Task: estimate the HSE06 on r2SCAN geometries result for a Ga atom (bonded to 4 O; 3.77 Å from the defect) at interstitial H (charge +1; as a hydroxyl; nearest metals Ga at 2.5 Å, Zn at 2.5 Å, Zn at 2.7 Å, Ga at 2.7 Å and Ga at 2.8 Å) in InGaZnO₄ in the amorphous phase (remark: such values missed their lab check; a learned potential made the glass; includes a lasting rearrangement of the glass; the sign means little, as η is near 1).
Answer: ⁷¹Ga quadrupolar coupling constant C_Q -16.8 MHz